## α-quartz silica, As–C defect pair (AsSi–CO), spin magnetic moments of 0 and 1 μB in charge states -1 and -2, respectively, metastable in charge state -1
HSE06 results
remark: it has rearranged away from the named sites; one charge is never the lowest (negative U); the pair isn't bound at some charges; the carrier changes its orbital on the way; from an extrapolated curve; such barriers missed their lab check, and real ones can be far lower
E_b,n (classical, CC diagram, q = -1 before capture): 0.37 eV
Marcus barrier height for electron trapping at the defect with charge -1: 0.30 eV
Marcus barrier height for hole trapping at the defect with charge -2: 1.84 eV

## monoclinic hafnium oxide, W–vacancy defect pair (WHf–VHf), M_tot = 1 μ_B at q = -1, M_tot = 0 μ_B at q = -2
HISS results
remark: one charge is never the lowest (negative U); such barriers missed their lab check, and real ones can be far lower
E_b,n (classical, CC diagram, q = -1 before capture): 1.37 eV
Marcus barrier height for electron trapping at the defect with charge -1: 1.14 eV

## rutile tin dioxide (space group P4₂/mnm, #136), Pt at the Sn position (PtSn), M_tot = 1 μ_B at q = +1, M_tot = 0 μ_B at q = 0
DD-r2SCAN results
remark: such barriers missed their lab check, and real ones can be far lower
E_b,n (classical, CC diagram, q = +1 before capture): 1.09 eV
Marcus barrier height for electron trapping at the defect with charge +1: 1.33 eV
classical barrier to hole trapping by the defect in charge state 0, from configuration-coordinate curves: 0.11 eV
Marcus barrier height for hole trapping at the defect with charge 0: 0.08 eV

## α-alumina (space group R3̄c, #167), Fe in an interstitial position (Feᵢ), spin magnetic moments of 0 and 1 μB in charge states +2 and +1, respectively, metastable in charge state +1
HISS results
remark: the spin is unsure; a lower electronic state was found; from an extrapolated curve; such barriers missed their lab check, and real ones can be far lower
E_b,n (classical, CC diagram, q = +2 before capture): 0.68 eV

## monoclinic gallium oxide, Pb at the Ga position (PbGa), 6-fold O-coordinated Ga site, mean distance 2.00 Å, total magnetic moment 1 μB for q = 0 and 0 μB for q = -1
HSE06 results
remark: one charge is never the lowest (negative U); such barriers missed their lab check, and real ones can be far lower
E_b,n (classical, CC diagram, q = 0 before capture): 0.01 eV
Marcus barrier height for electron trapping at the defect with charge 0: 0.01 eV

## zinc selenide (ZnSe), Ti at the Zn position (TiZn), M_tot = 1 μ_B at q = +1, M_tot = 2 μ_B at q = 0
r2SCAN results
remark: such barriers missed their lab check, and real ones can be far lower
E_b,n (classical, CC diagram, q = +1 before capture): 0.21 eV
Marcus barrier height for electron trapping at the defect with charge +1: 0.21 eV
classical barrier to hole trapping by the defect in charge state 0, from configuration-coordinate curves: 0.79 eV
Marcus barrier height for hole trapping at the defect with charge 0: 0.71 eV

## wurtzite GaN (space group P63mc), Ca on Ga's site next to P on N's site, net spin 0 μB at charge +1 and 1 μB at charge 0, in a metastable form at charge +1
DD-r2SCAN results
remark: it has rearranged away from the named sites; one vibration describes it poorly; such barriers missed their lab check, and real ones can be far lower
E_b,n (classical, CC diagram, q = +1 before capture): 0.00 eV

## 4H-SiC (space group P63mc), O on C's site next to interstitial H, on the quasi-cubic site of C, net spin 0 μB at charge +1 and 1 μB at charge 0, in a metastable form at charge +1
HSE06 results
remark: the carrier changes its orbital on the way; from an extrapolated curve; such barriers missed their lab check, and real ones can be far lower
E_b,n (classical, CC diagram, q = +1 before capture): 0.03 eV
Marcus barrier height for electron trapping at the defect with charge +1: 0.02 eV

## β-silicon nitride, Ge–Hf defect pair (GeSi–HfSi), spin magnetic moments of 1 and 0 μB in charge states -1 and -2, respectively, metastable in charge state -2
r2SCAN results
remark: one charge is never the lowest (negative U); from an extrapolated curve; such barriers missed their lab check, and real ones can be far lower
classical barrier to hole trapping by the defect in charge state -2, from configuration-coordinate curves: 1.73 eV

## rutile germanium dioxide, Au at the Ge position (AuGe), M_tot = 1 μ_B at q = 0, M_tot = 2 μ_B at q = -1
DD-r2SCAN results
remark: from an extrapolated curve; such barriers missed their lab check, and real ones can be far lower
classical barrier to hole trapping by the defect in charge state -1, from configuration-coordinate curves: 0.80 eV

## c-boron nitride, vanadium at the B position, M_tot = 0 μ_B at q = +2, M_tot = 1 μ_B at q = +1
HISS results
remark: such barriers missed their lab check, and real ones can be far lower
classical barrier to hole trapping by the defect in charge state +1, from configuration-coordinate curves: 0.04 eV
Marcus barrier height for hole trapping at the defect with charge +1: 0.04 eV

## tetragonal SrTiO3 (space group I4/mcm), Tc on Ti's site, net spin 2 μB at charge +1 and 3 μB at charge 0
HISS results
remark: depends on the cell's size; may include a distortion of the host itself; such barriers missed their lab check, and real ones can be far lower
E_b,n (classical, CC diagram, q = +1 before capture): 0.31 eV
Marcus barrier height for electron trapping at the defect with charge +1: 0.32 eV
Marcus barrier height for hole trapping at the defect with charge 0: 0.13 eV